Computed values

Calculations on Al4Ge3 (No. 20) with DFT (r2SCAN) yield a net moment of 0.00 μB per atom.
Calculations on CoPt4Zn5 (No. 83) with DFT (r2SCAN) (remark: the magnetic order is undecided) yield a net moment of 0.00 μB per atom.
With r2SCAN+rVV10, we obtain for VNi3P3 (No. 31) a net moment of 0.00 μB per atom.
With r2SCAN+U, we obtain for Cu3NiO6 (R3) a net moment of 0.10 μB per atom.